Calculated properties

When CH3C(CH3)NCCH3 adsorbed on Al/Cu-terminated θ-CuAl2(101) is calculated with optB88-vdW//rev-vdW-DF2 (remark: the same calculation in rev-vdW-DF2 missed its lab check), the E_form (ref. CH4(g), NH3(g), H2(g)) is 4.42 eV. We ran r2SCAN+rVV10 on one triplet O2 molecule in BSG oxide with a 4:15 B-to-Si atomic ratio (simulation cell Si30B8O72) (at one cell's bottleneck, in a ring of 6 Si, 2 B and 8 O atoms, centred 2.21 Å from the nearest atom of the undisturbed glass, closest contact O to O 2.47 Å) (remark: not checked against measurements; the glass is a bond-switching model; the search can miss sites where the gas takes an electron or reacts) and found that its percolation barrier for permeation through the glass, measured from the free gas is 0.48 eV, its migration barrier from the lowest-energy site to the highest saddle point on the most favorable path through the glass is 0.77 eV and its ΔZPE (permeation barrier) is 0.04 eV. When a surface Al atom (bonded to F and 3 N; 1.7 Å below the adsorbate-free surface's top heavy atom; one of 2 alike) beside intact adsorbed SiCl4 on AlN(0001), with three F for every four top Al atoms (coverage 1.00 per nm²) is calculated with r2SCAN ΔSCF on r2SCAN+rVV10 geometries (remark: its lab check passed, but had no case like this; the slab has an unscreened polarization field; the slab's own field lowers the top's lines by roughly 0.55 eV against the substrate's; its calibration, in a metal, may not carry over; at best metastable, as a reacted form is lower; a bond of the surface opens), the Al 2p3/2 BE (vs. E_vac of the adsorbate-free surface, one-point calibration to experiment) is 79.56 eV. We ran r2SCAN molecular dynamics on one impact of a neutral 50 eV Kr atom on pristine Si(100) in the p(2×2) asymmetric-dimer structure (incident perpendicular to a 0 K slab, targeted 0.1 Å from the uppermost Si atom, undeflected path passing 0.10 Å from a top Si atom and 1.82 Å from one 1.4 Å below the top, depths positive below and negative above the uppermost host atom) (remark: one trajectory, not a mean) and found that its substrate kinetic energy Ek at 36.1 fs is 31.09 eV, its substrate kinetic energy Ek at 49.1 fs is 23.76 eV, its substrate kinetic energy Ek at 118.4 fs is 15.69 eV, its substrate kinetic energy Ek at 241.8 fs is 11.66 eV, its substrate kinetic energy Ek at 367.8 fs is 11.33 eV and its substrate kinetic energy Ek at 535.8 fs is 8.40 eV. We ran binary-encounter-Bethe (BEB) theory on G0W0 levels//ωB97X-D3(BJ) on gaseous Rh(OAc)2 (name: bis(acetato)rhodium) (remark: not checked against measurements) and found that its maximum of the total ionization cross section σ_ion(E) for electron collisions is 22.0 Å² and its incident electron energy at maximum ionization cross section is 86 eV. We ran LAK on r2SCAN geometries on an In atom (with a share of the trapped electrons; neighbours O at 2.14, 2.17, 2.19 and 2.32 Å; nearest metal Ga at 2.75 Å; 1.62 Å from the defect) at an O vacancy (charge 0; the missing O was bonded to 2 In and 1 Ga; nearest metals Ga at 1.5 Å, In at 1.6 Å, In at 2.3 Å, In at 3.2 Å and In at 3.5 Å) in amorphous oxide with a metal composition of In:Ga:Zn = 10:1:1 (remark: such values missed their lab check, which had only other elements; a learned potential made the glass) and found that its C_Q(¹¹⁵In) is -328 MHz and its quadrupolar asymmetry is 0.59. We ran PW6B95-D3(BJ)//ωB97X-D3(BJ) on the vapor-phase oxidative addition (OA) step CuI + CH3OH → CuH(CH3O)I (remark: the same calculation in ωB97M-V missed its lab check on activation energies) and found that its activation enthalpy at 298 K relative to the separated reactants on the triplet surface is 271.7 kJ mol⁻¹. When an intermediate of the gas-phase ligand exchange Ni(CH2CHCH2)Cp + Al(C2H5)3 → Ni(C2H5)Cp + Al(CH2CHCH2)(C2H5)2 (in the singlet state, with the new bonds and those yet to be cleaved) is calculated with ωB97X-D3(BJ), the S − ΣS(free reactants) at 298 K, 1 bar is -211.8 J/(mol K), the length of the additional Ni-Al bond between the two reactants is 2.75 Å, the Ni-Al MBO (additional reactant–reactant bond) is 0.16 and the Hirshfeld charge of the first reactant fragment is 0.07 e. When a Zn atom (neighbours O at 1.90, 1.95 and 2.06 Å; H at 1.66 Å; nearest metal Zn at 2.92 Å; 1.66 Å from the defect) at interstitial H (charge -1; as H on metal; nearest metals Zn at 1.7 Å, Ga at 1.7 Å, Zn at 2.7 Å, Zn at 3.0 Å and Zn at 3.1 Å) in amorphous Ga-Zn oxide (Ga:Zn = 1:2) is calculated with r2SCAN meta-GGA (remark: such values missed their lab check; a learned potential made the glass; usually not the lowest form at this charge; the sign means little, as η is near 1), the ⁶⁷Zn quadrupole coupling constant (C_Q) is -15.9 MHz and the quadrupolar asymmetry is 1. When Ga diffusion by exchange with a vacancy in TiRu (space group Pm-3m) (Ti-site species + V_Ti pair, chemical-potential range cut off by elemental precipitation or spontaneous vacancies, stability against other compounds not imposed) is calculated with RPBE on r2SCAN geometries (remark: the same calculation in r2SCAN missed its lab check; an upper bound; diffusion in real samples may be far faster), the activation energy of diffusion with equilibrium vacancies, Ru-rich is 4.53 eV and the activation energy of diffusion with equilibrium vacancies, Ti-rich is 6.01 eV. We ran PBEsol ΔSCF on r2SCAN geometries on an added N atom (bonded to 3 Pt at 1.96 to 1.98 Å and 1 Hf at 2.22 Å; 0.9 Å outside the electrode's outer plane) at interstitial N (0.9 Å outside the electrode's outer plane) in a stack of Pt(111)/a-HfO2/Pt(111) (remark: atoms' shifts narrowly missed their lab check; one small model of the interface; the stack has a lower, rebuilt form; the oxide's binding energies are probably too high) and found that its N 1s core-electron binding energy (CEBE) from the Fermi level, with one-line calibration to experiment is 397.68 eV. We ran DLPNO-CCSD(T)/CBS//B3LYP-D4 plus ωB97M-V/SMD solvation with no outer waters on the solution-phase reaction [Sb(OH)6]⁻ + C4H6O6 ⇌ [Sb(C4H4O6)(OH)4]⁻ + 2 H2O in water (ligand, in any protonation state: L-tartrate) (remark: not checked against measurements, and ωB97M-V/SMD's mean absolute error on binding constants is 9.3 log units) and found that its log K value for the reaction at 25 °C is 10.0. We ran r2SCAN+rVV10 on Hf(NEtMe)4 adsorbed on α-cristobalite SiO2(101) with 4.9 F per nm² (intact molecule, surface coverage 0.61 nm^-2) (remark: not checked against measurements) and found that its adsorption energy E_ads (negative = exothermic) is -0.92 eV. When an O atom (bonded to 2 In and 1 Ga; to 3 In and 1 Ga without the defect; 3.45 Å from the defect) at an O vacancy with one H 2.3 Å away (charge -1; as H on metal; the missing O was bonded to 1 In and 2 Ga; the metals nearest to the vacant site are Ga at 1.7 Å, In at 1.7 Å, Ga at 2.2 Å, Zn at 3.2 Å and In at 3.2 Å) in amorphous oxide with a metal composition of In:Ga:Zn = 2:1:1 is calculated with LAK on r2SCAN geometries (remark: such values missed their lab check; a learned potential made the glass; it may ionize in a larger cell; metals trap two of the electrons, and in HSE06 such forms are almost never as stable as charge +1; the sign means little, as η is near 1), the ¹⁷O quadrupole coupling constant (C_Q) is 4.12 MHz. When Rh on Si's site in Si2CN4 (space group Aea2) is calculated with DD-RSH-CAM, the nearest-neighbour Rh–C distance, charge state -4 is 1.99 Å, the rhodium displacement from the lattice site in the -4 charge state is 1.11 Å, the nearest-neighbour Rh–C distance, charge state -5 is 1.91 Å and the rhodium displacement from the lattice site in the -5 charge state is 1.32 Å. We ran RPBE on rescaled r2SCAN geometries on a freestanding 0.4-nm-thick (11-20)-oriented thin film of Al3Ni2 (space group P-3m1) (2-atomic-layer film with current flowing along [0001] at 300 K) (remark: not checked against measurements) and found that its ballistic conductance per unit width at E − EF = -0.2 eV is 5.95 G₀/nm, its ballistic conductance per unit width at E − EF = -0.1 eV is 6.00 G₀/nm, its ballistic conductance per unit width at E − EF = +0.1 eV is 4.97 G₀/nm and its ballistic conductance per unit width at E − EF = +0.2 eV is 4.68 G₀/nm. When the band of the Ir-H stretch of IrH bonded to 9 Ir (one mode per cell) at the reacting site before the step Br* + H* → HBr (earlier: HBr dissociates at a bond to H) on pristine Ir(111) slab (cell area 1.0 nm²) is calculated with r2SCAN+rVV10, the average interatomic distance in the bonds that stretch is 1.592 Å and the interatomic force constant along the bond axis, from the Cartesian Hessian is 16.5 eV/Å². We ran r2SCAN meta-GGA on W dissolved interstitially in a-SiCN:H with 21% H (charge state +3, averaged over the lowest-energy site in each cell) (remark: this method missed its lab check; the glass is a bond-switching model; the guest binds to a flaw of the glass in some cells) and found that its nearest-neighbor distance of W is 1.81 Å. We ran HSE06 hybrid DFT on the vacancy-Ca pair (V_{O}–Ca_{Ga}) in β-Ga2O3 (space group C2/m) (O site with 3 Ga neighbours at a mean 1.91 Å and Ga site with 6 O neighbours at a mean 2.00 Å, magnetic moment 1 μ_B at q = 0 and 0 μ_B at q = -1, metastable configuration at q = -1) (remark: one charge is never the lowest (negative U); the host also self-traps holes; such barriers missed their lab check, and real ones can be far lower) and found that its classical barrier to hole trapping by the defect in charge state -1, from configuration-coordinate curves is 0.64 eV and its non-radiative hole-capture barrier by Marcus theory, starting from charge state -1 is 0.69 eV. When O_N near the Si3N4/Al0.25Ga0.75N polar-face interfaces (in the Al0.25Ga0.75N layer, 4.1 Å from its metal-polar (0001) boundary with Si3N4 (interface 1)) is calculated with HISS (remark: one site in one model; a metastable level in HSE06; the same calculation in HSE06 missed its lab check), the Fermi level position above the Al0.25Ga0.75N VBM where the stable charge state changes between +1 and 0 is 4.42 eV and the Fermi level position above the Al0.25Ga0.75N VBM where the stable charge state changes between 0 and -1 is 4.33 eV. When the band of the Mo-O stretch of O bonded to Mo (one mode per cell) at the reacting site after the step MoO2Cl* → MoO2* + Cl* (earlier: MoO2Cl2 dissociates at its bond to Cl) on pristine Rh(111) slab (cell area 1.0 nm²) is calculated with r2SCAN+rVV10 (remark: not checked against measurements; the product may have lower forms), the infrared intensity per cell for polarization perpendicular to the surface is 85 km/mol. We ran binary-encounter-Bethe (BEB) theory on Hartree-Fock orbitals with an ωB97M-V threshold on gaseous SbCl3(NMe3) (name: trichloro(trimethylamine)antimony) (remark: not checked against measurements) and found that its total electron-impact ionization cross section at 10 eV is 0.162 Å², its total electron-impact ionization cross section at 12 eV is 0.646 Å², its total electron-impact ionization cross section at 15 eV is 2.95 Å², its total electron-impact ionization cross section at 20 eV is 8.28 Å², its total electron-impact ionization cross section at 30 eV is 15.9 Å² and its total electron-impact ionization cross section at 50 eV is 22.2 Å². When the reaction Si3H8* → SiH3SiH2* + SiH3* on Si-terminated tetragonal MoSi2(112) precovered with 1.8 C6H6 per nm² (1.65 nm² cell) is calculated with rev-vdW-DF2 (remark: this method missed its lab check on clean surfaces' barriers; only an estimate, as no saddle converged), the ETS − EIS, with the adsorbed reactant as initial state is 0.88 eV and the saddle-point energy with respect to the gaseous reactant is 0.19 eV. When the S-decorated V_O near the interface between amorphous Al2O3 and the (-201) face of β-Ga2O3 (z = 1.1 Å into amorphous Al2O3, with z = 0 at interface 1) is calculated with r2SCAN meta-GGA (remark: one site in one model; a metastable level in HSE06; the passivant doesn't stay bonded at the defect; includes a wider rearrangement of the stack; its depth differs with its charge; the same calculation in HSE06 missed its lab check), the (+6/+5) defect level above EV of β-Ga2O3 is 1.52 eV.